First-principles data

When an O atom (bonded to 3 In and 1 Ga; 2.52 Å from the defect) at an O vacancy (charge +2; the missing O was bonded to 3 In and 1 Zn; nearest metals In at 2.2 Å, In at 2.2 Å, In at 2.4 Å, Zn at 2.9 Å and In at 3.6 Å) in amorphous indium gallium zinc oxide with an atomic ratio of In:Ga:Zn = 2:1:1 is calculated with LAK on r2SCAN geometries (remark: such values missed their lab check; a learned potential made the glass; includes a lasting rearrangement of the glass), the ¹⁷O quadrupolar coupling constant C_Q is -2.52 MHz.